{"compound": "CoAgAl2 intermetallic", "space_group": "Fm-3m, #225", "system": "(110) slab, film thickness 6.4 Å", "method": "WC", "density of electronic states g(E) within roughly 0.2 eV on either side of the Fermi level [states/eV per atom]": 0.570}